Crystal, Symmetry, System, Method, Remark, Result
"a 2-atom Re cluster on hydroxylated α-Al2O3(0001), with 15.3 bridging OH per nm²", -, unreacted with the surface, r²SCAN+rVV10, this method missed its lab check; may include a change of the surface itself; the flat form isn't level, relative energy of the upright or heaped isomer with respect to the flat-lying isomer -0.17 eV
low-cristobalite SiO2(101) (single-silanol coverage: 4.9 nm⁻²), -, "band of the symmetric C-H stretch of CH3 bonded to O (3 modes per cell) at the reacting site after the step O-H* + Si(nPr)(OMe)3 → O-Si(OMe)3* + C3H8, A_cell = 1.6 nm²", rev-vdW-DF2, the product may have lower forms, average length of the stretching bonds 1.101 angstrom
non-crystalline In–Ga–Zn oxide with [In]:[Ga]:[Zn] = 1:2:1, -, "O atom (bonded to 3 In and 1 Ga; 3.82 Å from the defect) at an O vacancy with one H 3.9 Å away (charge -1; as H on metal; the missing O was bonded to 2 Ga and 1 Zn; the metals nearest to the vacant site are Ga at 1.3 Å, Ga at 2.1 Å, In at 2.1 Å, Ga at 3.3 Å and Ga at 3.4 Å)", r²SCAN, "not checked against measurements; a learned potential made the glass; metals trap two of the electrons, and in HSE06 such forms are almost never as stable as charge +1; without the cell's charged background, about 0.2 eV higher per unit of positive charge; with the core hole its sign may differ", O 1s BE shift (initial state only) vs. mean O BE of the defect-free film 0.23 eV; initial-state O 1s core-level binding energy shift relative to the same atom in the defect-free structure 0.03 eV
amorphous indium gallium oxide with an atomic In:Ga ratio of 1:1, -, "O atom (neighbours Ga at 1.91 Å (which has 5 O), In at 2.04 Å (5 O), In at 2.13 Å (6 O)), melt-quench model no. 6, without defects, 1 eV smearing, energy calibration from the experimental ZnO peak position", LAK with a full core hole on r²SCAN geometries, not checked against measurements; a learned potential made the glass, O K-edge absorption intensity at the top of peak 1 of 3 (as a cross section) 0.73 Mb; oxygen K-edge photoabsorption cross section at peak 2 of 3 0.93 Mb; O K-edge XANES peak cross-section (peak 3 of 3) 0.35 Mb
Mg at the Σ5 (001) twist grain boundary in fcc Ir, -, "substituting on the most open Ir site, one solute atom per 0.74 nm²", r²SCAN, this method missed its lab check, E_seg vs. substitutional solute in bulk Ir (E_seg < 0: segregation favored) -0.50 eV
rhombohedral InGaZnO4 (R3m) with Re substituting for 11.1% of the In (1.4×10²¹ dopants per cm³), -, "Ga/Zn layer-ordered crystal, periodic neutral dopants, pristine r2SCAN cell, no SOC", TASK on r²SCAN geometries, not checked against measurements, "first moment of the majority-spin Re d-derived conduction-band level, measured from the VBM 5.40 eV; onset of the majority-spin Re d-derived states in the conduction band above the VBM 4.94 eV; top of the rhenium d level, majority spin, in the conduction band, above the valence band edge 5.81 eV; filling of the majority-spin Re d level in the conduction band 0.0 %; localisation on the Re atom of the majority-spin Re d band in the conduction band 48 %"
wurtzite AlN, P63mc, "Ga on Al's site next to interstitial N, charge +2, spin 1/2, about C1 symmetry, nucleus: Al with 4 N at 1.83 to 2.00 Å, 2.48 Å from the atom with the most spin", HSE, the isotropic part lacks core polarization, principal ²⁷Al hyperfine coupling of smallest magnitude 21.0 MHz; intermediate-magnitude principal value of the ²⁷Al hyperfine tensor 21.5 MHz; principal ²⁷Al hyperfine coupling of largest magnitude 36.6 MHz
reaction Ru(PhEt)(chd)(g) → Ru(s) + PhEt(g) + chd(g), -, "PhEt: ethylbenzene, chd: 1,3-cyclohexadiene", RPBE//rev-vdW-DF2, "this method missed its lab check, putting depositions too far uphill", "E_elec(products) − E_elec(reactants) -1.13 eV; reaction free energy ΔG(T = 200 °C, pi = 1 bar for each gas) -2.07 eV; reaction free energy ΔG(T = 300 °C, pi = 1 bar for each gas) -2.26 eV; reaction free energy ΔG(T = 400 °C, pi = 1 bar for each gas) -2.44 eV"
β-Si3N4, -, "interstitial Ta (Ta_i), spin state with total moment 2 μB for defect charge +1 and 1 μB for defect charge 0", DD-r²SCAN, -, (0/+) charge transition level above the VBM 4.41 eV; (0/+) charge transition level below the CBM 2.54 eV
Cl elimination from adsorbed SiH2Cl2 to adsorbed SiH2Cl on Si-terminated PtSi(011) (lattice axes b < a < c) carrying 15.8 preadsorbed Si/nm², -, lateral cell area: 1.58 nm², RPBE//rev-vdW-DF2, the surface itself rearranges; the layer rearranges into a lower form than its reference; the search may have missed a lower arrangement of the layer, "Ea,rev (from separately adsorbed products) 1.77 eV"
monoclinic HfO2, -, "O–H complex (O_i–H_i), spin state with total moment 1 μB for defect charge 0 and 0 μB for defect charge -1", HSE, one charge is never the lowest (negative U), "configuration coordinate displacement ΔQ for the 0/-1 transition 3.55 amu^½ Å; max. atomic displacement, 0/-1 0.21 angstrom"
"H-passivated Si(100) (2×1), one H per dimer atom, after 6.8 per nm² of H-to-F exchange", -, "one impact of a neutral 25 eV Ar atom, polar angle 0°, aim 0.1 Å from highest Si, trajectory clearing F at 1.5 Å above the top by 0.59 Å and Si at the top by 0.10 Å, T_slab = 0 K", r²SCAN molecular dynamics, "one trajectory, not a mean", "residual kinetic energy of the retained atoms when the run ends at 388 fs 6.67 eV; increase in potential energy at the end of the 388 fs run 9.54 eV; dissipated energy E_diss from damping that mimics the surrounding solid (end of run, 388 fs) 8.00 eV"